DFT-r2SCAN gives an In atom (bonded to 5 O; 3.37 Å from the defect) at interstitial H (charge -1; as a hydroxyl; nearest metals Zn at 2.4 Å, In at 2.6 Å, In at 3.0 Å, Ga at 3.2 Å and Ga at 3.2 Å) in amorphous InGaZnO4 of low density (5.24 g/cm³) (remark: not checked against measurements; a learned potential made the glass; metals trap two of the electrons, and in HSE06 such forms are almost never as stable as charge +1; includes a lasting rearrangement of the glass; without the cell's charged background, about 0.2 eV higher per unit of positive charge; with the core hole its sign may differ) an In 1s XPS binding energy shift (initial-state approximation) referenced to the mean of all In sites in the defect-free film of -0.15 eV and an initial-state indium 1s core-electron binding energy minus that of the same atom without the defect of 0.10 eV.